Relaxed structures from a DFT study of the gas-phase ligand exchange NiCl2 + Al(N(CH3)2)3 → Ni(N(CH3)2)Cl + Al(N(CH3)2)2Cl

They can include metastable forms and fragments. Learned potentials proposed many of the starting structures.

A free molecule (2 C, 1 Cl, 6 H, 1 N and 1 Ni atoms, triplet), relaxed in ωB97X-D3(BJ):
11
pbc="F F F"
Ni -0.953 1.638 -0.497
C 1.044 -0.366 -0.783
H 1.942 -0.43 -0.14
H 0.836 -1.383 -1.166
H 1.282 0.281 -1.641
N -0.089 0.155 -0.047
C -0.448 -0.659 1.095
H 0.392 -0.733 1.812
H -1.312 -0.229 1.625
H -0.713 -1.687 0.784
Cl -1.98 3.412 -1.042

A free molecule (2 C, 1 Cl, 6 H, 1 N and 1 Ni atoms, singlet), relaxed in ωB97X-D3(BJ):
11
pbc="F F F"
Ni 1.781 0.68 0.485
C -0.19 -1.34 0.088
H -0.502 -1.697 -0.911
H 0.665 -1.945 0.422
H -1.034 -1.511 0.782
N 0.164 0.063 0.045
C -0.923 0.913 -0.39
H -1.261 0.632 -1.405
H -1.792 0.818 0.288
H -0.609 1.967 -0.408
Cl 3.701 1.42 1.003

The products' complex (1 Al, 6 C, 2 Cl, 18 H, 3 N and 1 Ni atoms, triplet), relaxed in ωB97X-D3(BJ):
31
pbc="F F F"
Ni -0.313 1.361 -1.949
Cl -1.715 1.917 -3.463
Cl 2.17 1.546 -0.794
Al 0.65 0.204 0.099
C 1.251 -1.077 -2.49
H 0.852 -1.139 -3.517
H 2.115 -0.402 -2.49
H 1.599 -2.086 -2.203
N 0.212 -0.602 -1.565
C -0.917 -1.538 -1.623
H -1.713 -1.255 -0.926
H -1.351 -1.567 -2.637
H -0.589 -2.559 -1.357
C 0.65 -0.322 2.885
H 1.591 -0.25 3.466
H -0.035 -0.984 3.45
H 0.197 0.683 2.868
N 0.87 -0.805 1.538
C 1.45 -2.131 1.492
H 1.586 -2.46 0.448
H 2.442 -2.174 1.984
H 0.803 -2.879 1.992
C -2.078 1.153 0.444
H -2.307 0.125 0.143
H -2.814 1.818 -0.038
H -2.215 1.218 1.538
N -0.709 1.532 0.073
C -0.464 2.897 0.559
H 0.547 3.231 0.297
H -1.192 3.6 0.118
H -0.572 2.947 1.658

The products' complex (1 Al, 6 C, 2 Cl, 18 H, 3 N and 1 Ni atoms, triplet), relaxed in ωB97X-V:
31
pbc="F F F"
Ni -0.698 1.187 -1.939
Cl -2.351 1.461 -3.244
Cl 2.564 1.385 -0.354
Al 0.785 0.26 0.103
C 1.291 -0.805 -2.63
H 0.805 -0.961 -3.61
H 2.009 0.023 -2.713
H 1.86 -1.722 -2.385
N 0.286 -0.52 -1.591
C -0.677 -1.635 -1.526
H -1.412 -1.475 -0.723
H -1.224 -1.741 -2.48
H -0.158 -2.588 -1.317
C 0.426 -0.394 2.849
H 1.322 -0.459 3.5
H -0.375 -0.99 3.334
H 0.1 0.661 2.853
N 0.696 -0.849 1.499
C 1.198 -2.208 1.465
H 1.449 -2.511 0.433
H 2.118 -2.33 2.072
H 0.452 -2.935 1.851
C -1.902 1.189 0.644
H -2.107 0.119 0.487
H -2.741 1.768 0.22
H -1.874 1.366 1.735
N -0.623 1.578 0.02
C -0.357 3 0.301
H 0.581 3.32 -0.173
H -1.184 3.632 -0.071
H -0.262 3.173 1.39
